Computed values

1. Sc5Pt2In4 (Pbam, #55), (401)-oriented surface: r2SCAN surface energy σ 1.29 J/m2
2. La3CS2 (I4/mmm, #139), (001)-oriented surface: r2SCAN+rVV10 surface energy σ 0.51 J/m2
3. LiBeSb (F-43m, #216), (331)-oriented surface: r2SCAN+rVV10 surface energy σ 0.95 J/m2
4. Tl9GaTi3O12 (Pm), (10-1) surface: r2SCAN (remark: perhaps lowered by a distortion) surface energy σ 0.20 J/m2
5. Ca7PtTa16O48 (I4/mmm, #139), (101)-oriented surface: r2SCAN surface energy σ 1.46 J/m2
6. BaAg2GeS4 (Ama2, #40), (100)-oriented surface: r2SCAN+rVV10 surface energy σ 0.60 J/m2
7. Zn5I2O12 (R-3, #148), (0001)-oriented surface: r2SCAN surface energy σ 0.38 J/m2
8. Zr2Ta2C3 (C2/m, #12), (31-1)-oriented surface: r2SCAN surface energy σ 2.07 J/m2
9. IrPt8Zn2Al (P4/mmm, #123), (001)-oriented surface: r2SCAN surface energy σ 1.80 J/m2
10. Sr4NiOsO8 (Cmmm, #65), (100)-oriented surface: r2SCAN surface energy σ 0.88 J/m2
11. Sc4Zr9S24 (P-31m, #162), (10-11)-oriented surface: r2SCAN+rVV10 surface energy σ 0.57 J/m2
12. Mn2FeSbO6 (P21/c), (11-2) surface: r2SCAN+U surface energy σ 1.25 J/m2